First-principles data

| Formula | Symmetry | Case | Functional | Remark | Result |
|---|---|---|---|---|---|
| Mn at the Σ11 (332)[1-10] symmetric tilt grain boundary in bcc Mo | - | one solute atom per 0.93 nm² | r²SCAN | this method missed its lab check | solute binding energy at the most stable site relative to a substitutional site in bulk Mo, negative if bound -0.51 eV |
| HNMe2 adsorbed on Ge(111), with one Cl on each top Ge atom | - | coverage 0.80 × 10¹⁴ cm⁻², molecular state | r2SCAN+rVV10 | the gap nearly closes, so it's sensitive to the cell and method | surface deformation energy 0.00 eV; molecular deformation energy on adsorption 0.00 eV; adsorbate-surface interaction energy E_int at the adsorbed geometry -0.26 eV; Ec^nl contribution to E_ads -0.16 eV |
| β-Si3N4(0001) slab terminated by 6.0 OH and 6.0 NH per square nanometer of surface | - | C atom (in C8H25HfN4; bonded to 3 H and N; C-N 1.44 Å; one of 6 alike) of reacted Hf(NMe2)4 (turned into C8H25HfN4 (with H from the slab, on O)), areal coverage of 0.67 per square nanometer | r2SCAN ΔSCF on r2SCAN+rVV10 geometries | not checked against measurements; the surface is metastable, as it has a lower form; other products may be lower | C 1s CLS referenced to C bonded to 3 H and N in free Hf(NMe2)4, average of 8 like atoms -0.22 eV; initial-state C 1s binding energy shift vs. C bonded to 3 H and N in gas-phase Hf(NMe2)4, mean of 8 such atoms 0.57 eV; C 1s core-level shift, final-state (screening) term, referenced to the average over 8 C bound to 3 H and N in gaseous TDMAH -0.79 eV |
| amorphous In-Ga-Zn oxide (In:Ga:Zn = 10:1:1) | - | O atom (bonded to 3 In at 2.06 to 2.09 Å), defect-free, quenched sample 5 | HSE06 on r2SCAN geometries | such values missed their lab check; a learned potential made the glass | electric quadrupole coupling constant C_Q of the O-17 nucleus 5.13 MHz |
| Si(100)-(2×1), with one NH2 and one H on each dimer, and every NH2 on the same side of the row | - | Zr atom (bonded to 4 N, and to N of the surface) of intact adsorbed Zr(NMe2)4, coverage 0.85 per nm² | PBEsol ΔSCF on r2SCAN+rVV10 geometries | its lab check passed, but had no case like this; its calibration, in a metal, may not carry over; less sure for a transition metal in a compound | EB(Zr 3d5/2) (adsorbate-free surface E_vac = 0, calibrated to one experimental line) 183.93 eV |
| OH-terminated amorphous HfO2 (6.7 OH nm⁻²) | - | Cl atom (in Cl4Ta; bonded to Ta, and to Hf of the surface) of the adsorbed product of the step O-H* + TaCl5 → O-TaCl4* + HCl, areal coverage of 0.84 per square nanometer | r2SCAN on r2SCAN+rVV10 geometries | one small patch, and a learned potential made the glass; the product may have lower forms | Bader atomic charge q(Cl) in the electronic ground state -0.63 e; final-state Bader charge of Cl, including the core-hole charge 0.04 e; increase in the adsorbate's Bader electron population with the core hole (an overestimate of the charge transfer) 0.17 |
| anatase TiO2 | I41/amd | Mn on Ti's site, net spin 3 μB at charge 0 and 4 μB at charge -1 | HSE06 | such energies were too low in their lab check | vertical transition energy for radiative electron capture, initial charge state 0 0.26 eV; vertical optical ionization energy, electron to the conduction band, initial charge state -1 2.50 eV |
| reactant-side complex (gas-phase oxidative addition, MoBr4 + CH3CH2I → Mo(C2H5)Br4I) | - | triplet spin state | ωB97X-D3(BJ) | - | ΔS(298 K, 1 bar) relative to separated reactants -154.8 J/(mol K); Σq_Hirshfeld (atoms of reactant 1) -0.23 e; net spin population (α − β) on the first reactant moiety 1.97 |
| RhAl | Pm-3m | Ar migration by the interstitial mechanism, under 1 bar of Ar, as if the solution stayed dilute and no compound formed | r2SCAN+rVV10 + harmonic transition-state theory on rescaled r2SCAN geometries and vibrations | not checked against measurements; the small cell strains the interstitial, raising its energy; the small cell strains the saddle, raising its energy; a lower path may have been missed | log10 permeability in atoms/(m·s) at 100 °C -168.5; log10 permeability in atoms/(m·s) at 400 °C -86.5; log10 permeability in atoms/(m·s) at 800 °C -48.5 |
| amorphous In-Zn-O with In:Zn = 5:1 | - | In atom (neighbours O at 2.07, 2.13, 2.18 and 2.19 Å; H at 1.86 Å; nearest metal In at 3.18 Å; 1.86 Å from the defect) at an O vacancy holding two H (charge +2; as one H on metal and a hydroxyl; the missing O was bonded to 3 In; nearest metals In at 2.0 Å, In at 2.1 Å, In at 2.3 Å, Zn at 3.4 Å and In at 3.6 Å) | LAK on r2SCAN geometries | such values missed their lab check, which had only other elements; a learned potential made the glass | ¹¹⁵In quadrupolar coupling constant C_Q 129 MHz; EFG asymmetry parameter η 0.50 |
| I-covered ZrN(100) at a coverage of 7.2 I atoms/nm², starting from the clean surface | - | 0.84 nm² surface cell | r2SCAN+rVV10 | from a provisional projection | mean ICOHP of the intact Zr–N back bonds before modification, for surface Zr bonded to 1 I of the added atoms -3.69 eV; mean ICOHP of the intact Zr–N back bonds after modification, for surface Zr bonded to 1 added I -3.41 eV |
| the gas-phase protolysis TaH2Cp2(OH) + H2O → TaHCp2(OH)2 + H2 | - | - | transition-state theory with Eckart tunneling on PBE0-D3(BJ)//ωB97X-D3(BJ) | the same calculation in ωB97M-V missed its lab check on rates; part of the path wasn't followed, so the barrier may be higher | log₁₀[k∞(100 °C)/(cm³ molec⁻¹ s⁻¹)] -26.0; log₁₀[k∞(200 °C)/(cm³ molec⁻¹ s⁻¹)] -23.4; log₁₀[k∞(300 °C)/(cm³ molec⁻¹ s⁻¹)] -21.6; log₁₀[k∞(400 °C)/(cm³ molec⁻¹ s⁻¹)] -20.3 |
| amorphous Ga-Zn-O with Ga:Zn = 1:1 | - | O atom (bonded to 2 Ga and 1 Zn; 2.99 Å from the defect) at interstitial H (charge +1; as a hydroxyl; nearest metals Zn at 2.4 Å, Zn at 2.4 Å, Zn at 2.4 Å, Zn at 2.7 Å and Ga at 2.7 Å) | r²SCAN | such values missed their lab check; a learned potential made the glass | electric quadrupole coupling constant C_Q of the O-17 nucleus 3.22 MHz; EFG asymmetry parameter η 0.30 |
| OH⁻-induced Si-H bond rupture in the SiH2(CH3)-H cluster of hydrogen-rich SiC or SiCO in water | - | 1 M etchant, 3 more waters treated explicitly, associative channel | ωB97M-V/SMD//B3LYP-D4 | this method missed its lab check | gas-phase electronic contribution to the activation free energy at 25 °C -5.5 kJ mol⁻¹; solvation contribution to the Gibbs free energy of activation (implicit solvent, 25 °C) 20.4 kJ mol⁻¹; ZPE part of the Gibbs barrier (25 °C) 3.7 kJ mol⁻¹; thermal contribution to the activation enthalpy (excluding zero-point energy) at 25 °C -1.8 kJ mol⁻¹; entropic contribution (−TΔS‡) to the Gibbs free energy of activation at 25 °C 46.7 kJ mol⁻¹ |
| gaseous GaMe2(NMe2) | - | name: (dimethylamido)dimethylgallium | G0W0@ωB97X-D3(BJ)//ωB97X-D3(BJ) | not checked against measurements | binding energy of occupied level 2, counted from the highest, with levels of like energy grouped 9.9 eV; binding energy of occupied level 3, counted from the highest, with levels of like energy grouped 10.7 eV; binding energy of occupied level 4, counted from the highest, with levels of like energy grouped 12.8 eV; binding energy of occupied level 5, counted from the highest, with levels of like energy grouped 13.5 eV; binding energy of occupied level 6, counted from the highest, with levels of like energy grouped 13.8 eV; binding energy of occupied level 7, counted from the highest, with levels of like energy grouped 14.9 eV |
| α-AlF3(01-12) with one added AlF3 unit | - | reaction Al* + 3 F* + 2 CH3COOH(g) → AlF(CH3COO)2(g) + 2 HF(g) at the added Al atom (originally bonded to 5 F), 1.92 nm² cell | rev-vdW-DF2//r2SCAN+rVV10 | r2SCAN+rVV10 missed its lab check on which materials etch | overall reaction energy per removed atom 2.56 eV |
| bare InAs(110) | - | surface As atom (bonded to H and 3 In; 0.4 Å below the adsorbate-free surface's top heavy atom) beside the adsorbed product of the step H2S → SH* + H* (H2S dissociates at a bond to H), coverage 0.64 per nm² | r2SCAN ΔSCF on r2SCAN+rVV10 geometries | its lab check passed, but had no case like this; its calibration, in a metal, may not carry over; the product may have lower forms | EB(As 3d5/2) (adsorbate-free surface E_vac = 0, calibrated to one experimental line) 45.96 eV |
| reaction Si3H8* → SiH3SiH2* + SiH3* on the Co/Si termination of CoSi(100) precovered by iPr-amd at 1.3 per nm² | - | 1.56 nm² cell, iPr-amd: N,N'-diisopropylacetamidinate | rev-vdW-DF2 | this method missed its lab check on clean surfaces' barriers; the clean surface's cell may differ in width | transition-state energy relative to that on the clean surface, both referenced to the gas phase 0.27 eV |
| bare Ru(0001) | - | surface Ru atom (bonded to 9 Ru, and to C and Mo of the adsorbate; level with the adsorbate-free surface's top heavy atom) beside intact adsorbed Mo(C6H6)2, coverage 0.99 per nm² | r2SCAN+rVV10 | partly dissociated, with a bond stretched by over 18%; at best metastable, as a reacted form is lower | shortest Ru–Ru bond length 2.60 angstrom; largest bond length d(Ru–Ru) 2.76 angstrom; surface–adsorbate Ru–C bond length 2.49 angstrom; surface–adsorbate Ru–Mo bond length 3.12 angstrom |
| ligand-exchange equilibrium [Hf(OH)2(H2O)6]²⁺ + C3H6O3 ⇌ [Hf(C3H4O3)(H2O)6]²⁺ + 2 H2O in water | - | ligand, in any protonation state: L-lactate | ωB97M-V/SMD//B3LYP-D4 with 12 explicit outer waters | not checked against measurements, and ωB97M-V/SMD's mean absolute error on binding constants is 2.5 log units | log K value for the reaction at 25 °C 9.5; ΔrG° at 25 °C -54.2 kJ mol⁻¹ |
| vanadium-doped 2H-MoS2 (P63/mmc) at a doping level of 5.8×10²⁰ atoms/cm³ (3.12% Mo-site substitution) | - | layered bulk, periodic dopants (q = 0), undoped r2SCAN+rVV10 cell, w/o SOC | r2SCAN on r2SCAN+rVV10 geometries | the same calculation in HSE06 missed its lab check | optical effective mass along c of the undoped host in the rigid-band approximation at the same hole concentration 1.10 m_0; m*_opt ⊥ c (rigid-band model of the undoped host at the same hole density) 0.759 m_0 |
| rhombohedral bismuth selenide | No. 166 | palladium replacing bismuth (PdBi) | r2SCAN+rVV10 | this charge state isn't settled | QTAIM charge of the Pd atom with the defect in the -1 charge state 0.24 e |
| aqueous half-reaction [TiO2Cl(OH)]²⁻ + 2 H2O + H⁺ + e⁻ ⇌ [TiCl(OH)4(H2O)]²⁻ | - | - | r2SCAN-D4/SMD//B3LYP-D4 with 12 explicit outer waters | the method's mean absolute error on like measurements is 0.30 V | standard reduction potential E° versus the standard hydrogen electrode -0.73 V |
| Al on Hf's site in a stack of monoclinic HfO2(010) between TiN(001) electrodes with 3.7 more O per nm² | - | 8.4 Å from the electrode's outer plane at interface 1, in the monoclinic HfO2, at a site bonded to 7 O, 9.4×10¹³ per cm² | LAK | one site in one model; not checked against measurements | defect formation energy, Fermi level at that of the electrode, fcc Al and hcp Hf references 2.57 eV |